{"compound": "Y2Ir2Zn15", "space_group": "R-3m, #166", "method": "r²SCAN", "energy of formation [eV per atom]": -0.32}
{"compound": "Rb2KPbBr6", "space_group": "P21/c, #14", "method": "r2SCAN+rVV10", "field gradient Vzz (Rb) [×10²¹ V/m²]": -1.82, "field gradient's asymmetry (Rb)": 0.53, "quadrupole coupling size (Rb) [MHz]": 5.87, "highest NQR line (Rb) [MHz]": 3.07, "field gradient Vzz (K) [×10²¹ V/m²]": 0.64, "field gradient's asymmetry (K)": 0.13}
{"compound": "Ru2GaAs", "space_group": "P4/mmm", "method": "r²SCAN", "quadrupole coupling size (Ga) [MHz]": 2.97, "highest NQR line (Ga) [MHz]": 1.48, "field gradient Vzz (As) [×10²¹ V/m²]": 1.73, "field gradient's asymmetry (As)": 0.00, "quadrupole coupling size (As) [MHz]": 13.0, "highest NQR line (As) [MHz]": 6.49}
{"compound": "C10H16CuIN4S2", "space_group": "C2/c, #15", "method": "r2SCAN+rVV10", "nearest neighbours (H–C) [Å]": 1.08, "nearest neighbours (N–C) [Å]": 1.36, "nearest neighbours (C–S) [Å]": 1.71, "nearest neighbours (Cu–S) [Å]": 2.20, "nearest neighbours (Cu–I) [Å]": 2.55}
{"compound": "Mn5Ti3O16", "space_group": "Cm, #8", "method": "r2SCAN+U", "shear modulus [GPa]": 82.9, "Young's modulus [GPa]": 209, "Poisson ratio": 0.26, "density [g/cm³]": 4.42, "hydrostatic bulk modulus [GPa]": 143, "universal anisotropy index": 0.21}
{"compound": "LaRuSn2", "space_group": "Cmcm, #63", "method": "r²SCAN", "mean Bader charge (La) [e]": 1.44, "mean Bader charge (Ru) [e]": -1.03, "mean Bader charge (Sn) [e]": -0.20}
{"compound": "BaScV2O8", "space_group": "P-3m1", "method": "r²SCAN", "resistivity times mean free path along worst axis [×10⁻¹⁶ Ω m²]": 93.8, "spin polarisation of current [%]": -100}
{"compound": "RhPd5Zn6", "space_group": "Cmmm, #65", "method": "r²SCAN", "remark": "metallic, and in good metals electrons carry most of the heat", "bulk over shear modulus": 3.81, "longitudinal sound speed [km/s]": 4.67, "transverse sound speed [km/s]": 2.06, "mean sound speed [km/s]": 2.32, "Debye temperature [K]": 289, "minimum lattice thermal conductivity [W/(m K)]": 0.85}
{"compound": "Co3PdPt4", "space_group": "Cmmm, #65", "method": "r²SCAN", "log moment slope with log volume": 0.19, "hydrostatic bulk modulus [GPa]": 213}
{"compound": "NaCdAuTe2", "space_group": "Pccm, #49", "method": "r2SCAN+rVV10", "mean electron mass [electron masses]": 0.31}
{"compound": "Cs2AgNiCl6", "space_group": "I4/mmm", "method": "r2SCAN+U+rVV10", "volume [Å³ per atom]": 25.6}
{"compound": "SrSnO3", "space_group": "C2/m", "method": "r²SCAN", "electron density of states mass [m_e]": 0.35, "effective density of conduction states at 300 K [per cm³]": 5.2e+18, "distance to the next conduction band [eV]": 2.68, "hole mass [m_e]": 2.5, "hole density of states mass [m_e]": 4.8, "effective density of valence states at 300 K [per cm³]": 2.6e+20}